{"formula": "SnZn₂SiO₆", "sg": "P2₁/c", "xc": "rigid-ion Morse (force field)", "G_H [GPa]": 98.83, "aggregate Young's modulus Y (VRH) [GPa]": 254.0, "ν_H": 0.285, "longitudinal wave velocity of the polycrystalline aggregate [km s⁻¹]": 7.169, "transverse elastic wave velocity in the polycrystal [km s⁻¹]": 3.931, "θ_D^el [K]": 611.8}
{"formula": "Re₄S₅SeTe₂", "sg": "P3m1", "xc": "rev-vdW-DF2", "average DOS within approximately ±0.4 eV of the Fermi level [states/eV per atom]": 0.751}